Q: What does r2SCAN+rVV10 give for the reaction GeH4(g) → GeH3* + H* (dissociative adsorption) at the two atoms of one dimer (bare Si and bare Si) on clean Si(001)-2×1 with +3.0% in-plane biaxial strain (slab model with a 2.51 nm² lateral cell)?
A: The d(Ge-Si) of the new bond, product is 2.39 Å and the d(H-Si) of the new bond, product is 1.49 Å.

Task: estimate the r2SCAN+rVV10 result for the reaction Ge2H6(g) → GeH3* + GeH3* (dissociative adsorption) at the two atoms of one dimer (bare Si and bare Si) on Si₀.₇₅Ge₀.₂₅(001) 2×1 surface with spectator H adatoms away from the reaction site, its in-plane lattice fixed to that of Si (−1.0% strain) (slab model with a 2.36 nm² lateral cell) (remark: one random arrangement of the alloy).
Answer: length of the shorter of the two newly formed Ge–Si bonds in the product 2.37 Å and d(Ge–Si) in the product (longer of the two new bonds) 2.37 Å

Q: What does r2SCAN+rVV10 give for the reaction Ge2H6(g) → GeH3* + GeH3* (dissociative adsorption; GeH3 goes to the Si atom and GeH3 to the P atom) at the two atoms of one dimer (bare Si and bare P) on Si(001)-(2×1):H surface, apart from the reacting sites (slab model with a 2.36 nm² lateral cell)?
A: The d(Ge-Si) of the new bond, product is 2.38 Å and the d(Ge-P) of the new bond, product is 2.32 Å.

Q: What does r2SCAN+rVV10 give for the reaction GeH4(g) → GeH3* + H* (dissociative adsorption) at the two atoms of one dimer (bare Si and bare Si) on clean silicon (001) 2×1 surface with one germanium atom just beneath the site (slab model with a 2.36 nm² lateral cell)?
A: The d(Ge-Si) of the new bond, product is 2.37 Å and the d(H-Si) of the new bond, product is 1.49 Å.